Crystal	Space group	System	Method	Remark	Result	experiment
Hf1 N3 Ti1 V1	I4mm, tetragonal	-	DFT-r2SCAN	-	DOS within ~0.2 eV of EF 0.490 states/eV per atom	-
La1 Ni1 Pt1 Si2	I4mm, tetragonal	-	DFT-PBEsol	-	DOS within ~0.2 eV of EF 0.439 states/eV per atom	-
ordered Sr0.5Ca0.5Cd2Bi2	P2/m, monoclinic	-1.5% biaxial strain in the (001) plane	DFT-PBEsol	doubtful: the average over energy may be far from the value at the Fermi level itself, and can even change the other way	DOS within ~0.2 eV of EF 0.053 states/eV per atom	-
ordered Ca0.25Sr0.75	Pm-3m, cubic	-	DFT-PBE	doubtful	DOS within ~0.2 eV of EF 1.267 states/eV per atom; average electron speed at the Fermi level 2.628 10⁵ m/s	-
α-MnS	Fm-3m, cubic	-	r2SCAN+rVV10	not the ground state	DOS within ~0.2 eV of EF 0.140 states/eV per atom; spin polarization P close to the Fermi level 30.01 %; largest local magnetic moment (spin contribution) 4.488 μ_B	ordered moment 5 μB (α, for Mn, 4.2 K)
Ag1 Al3	Cmmm, orthorhombic	on the lattice of CuAl3	AM05	-	DOS within ~0.2 eV of EF 0.344 states/eV per atom	-
HfZr3C2N2	Cm	-	DFT-PBE	-	DOS within ~0.2 eV of EF 0.257 states/eV per atom	-
CuS	F-43m	-	DFT-PBE	-	DOS within ~0.2 eV of EF 0.863 states/eV per atom; average electron speed at the Fermi level 4.697 10⁵ m/s; Voigt–Reuss–Hill shear modulus 17.04 GPa; Hill Young's modulus EH 47.83 GPa; single-crystal elastic constant C11 95.05 GPa; single-crystal elastic constant C12 76.48 GPa	-
Ag1 Na1	Fd-3m, cubic	-	MS2	-	DOS within ~0.2 eV of EF 0.301 states/eV per atom; average electron speed at the Fermi level 9.161 10⁵ m/s	-
Co8 Pd1 Ru1	P2/m, monoclinic	-2% biaxial strain in the (010) plane	DFT-r2SCAN	-	DOS within ~0.2 eV of EF 0.819 states/eV per atom; spin polarization P close to the Fermi level -55.06 %; largest local magnetic moment (spin contribution) 2.007 μ_B	-
As1 Fe2 Ga1	P21, monoclinic	-2% biaxial strain in the (001) plane	DFT (LDA)	-	DOS within ~0.2 eV of EF 1.066 states/eV per atom; strain energy 10.01 meV per atom; mean biaxial stress (tension positive) -6.957 GPa	-
O1 S1 Ta1	Pmn21, orthorhombic	-	DFT-PBE	-	DOS within ~0.2 eV of EF 0.435 states/eV per atom	-